Task: estimate the r2SCAN+rVV10 result for CaSn2Sb2 in R-3m.
Answer: formation energy per atom -0.5 eV/atom

Q: What does r2SCAN+rVV10 give for AlCsIn2K2Se6 in I4cm, tetragonal?
A: The modulus of rigidity (G) is 15 GPa and the E-modulus is 39 GPa.

Task: estimate the r²SCAN result for Fe3Pt13 in Amm2, orthorhombic.
Answer: average volume per atom 15 Å³ per atom

Task: estimate the r²SCAN result for BrC2Sc2Ta in P-6m2, hexagonal.
Answer: decomposition energy (negative if stable) 22 meV/atom and electronic density of states at the Fermi level N(EF) 0.10 per eV per atom